- BAs:Cd (F-43m, N_Cd = 5.7×10²⁰ cm⁻³, 1.56% of B sites), regularly spaced neutral dopants, constrained to the pristine r2SCAN cell, no SO coupling: r2SCAN meta-GGA (remark: not checked against measurements; its carriers are neither clearly free nor bound; the valence band edge is ill-defined) computed center of gravity of the in-gap impurity band relative to the valence-band maximum 0.07 eV, computed in-gap impurity band minimum (energy above the VBM) -0.08 eV, computed E_top − E_VBM for the impurity band in the gap 0.28 eV, proportion of in-gap impurity band states occupied by electrons 64 %, proportion of the impurity-induced gap states residing on cadmium 11 %, projection of the in-gap impurity band onto the atoms adjacent to Cd 23 %
- heavily S-doped In2O3 (Ia-3) with 2.08% substitution on the O sublattice (9.5×10²⁰ cm⁻³), regularly spaced neutral dopants, constrained to the pristine r2SCAN cell, no SO coupling: TASK on r2SCAN geometries (remark: not checked against measurements) computed center of gravity of the in-gap impurity band relative to the valence-band maximum 0.34 eV, computed in-gap impurity band minimum (energy above the VBM) 0.23 eV, computed E_top − E_VBM for the impurity band in the gap 0.46 eV, proportion of in-gap impurity band states occupied by electrons 100 %, proportion of the impurity-induced gap states residing on sulfur 23 %, projection of the in-gap impurity band onto the atoms adjacent to S 7 %
- Ga-doped diamond (Fd-3m) with [Ga] = 5.5×10²¹ cm⁻³ (3.12 at.% on C sites), regularly spaced neutral dopants, constrained to the pristine r2SCAN cell, no SO coupling: HSE06 on r2SCAN geometries (remark: not checked against measurements; its carriers are neither clearly free nor bound; the valence band edge is ill-defined) computed center of gravity of the in-gap impurity band relative to the valence-band maximum 0.39 eV, computed in-gap impurity band minimum (energy above the VBM) -0.25 eV, computed E_top − E_VBM for the impurity band in the gap 1.13 eV, proportion of in-gap impurity band states occupied by electrons 57 %, proportion of the impurity-induced gap states residing on gallium 21 %, projection of the in-gap impurity band onto the atoms adjacent to Ga 33 %
- O-doped 4H-SiC (P6₃mc, 3.0×10²¹ cm⁻³, 6.25% of Si sites substituted), ordered neutral k-site dopants, 4 C neighbors, undoped-host lattice (r2SCAN), site sym. m, w/o SOC: LAK on r2SCAN geometries (remark: not checked against measurements; the structure may be peculiar to so small a cell; another form is close in energy, and other methods may prefer it; the valence band edge is ill-defined) computed center of gravity of the in-gap impurity band relative to the valence-band maximum 0.22 eV, computed in-gap impurity band minimum (energy above the VBM) -0.03 eV, computed E_top − E_VBM for the impurity band in the gap 0.54 eV, proportion of in-gap impurity band states occupied by electrons 100 %, proportion of the impurity-induced gap states residing on oxygen 35 %, projection of the in-gap impurity band onto the atoms adjacent to O 25 %
- heavily sulfur-doped 4H-SiC (P6_3mc) with 1.56% carbon-site substitution (7.6×10²⁰ cm⁻³), ordered neutral dopant array, h-type site with 4 silicon neighbours, undoped r2SCAN cell, mirror (m) site symmetry, no spin-orbit coupling: HSE06 on r2SCAN geometries (remark: not checked against measurements; another form is close in energy, and other methods may prefer it) computed center of gravity of the in-gap impurity band relative to the valence-band maximum 2.32 eV, computed in-gap impurity band minimum (energy above the VBM) 2.02 eV, computed E_top − E_VBM for the impurity band in the gap 2.44 eV, proportion of in-gap impurity band states occupied by electrons 100 %, proportion of the impurity-induced gap states residing on sulfur 3 %, projection of the in-gap impurity band onto the atoms adjacent to S 26 %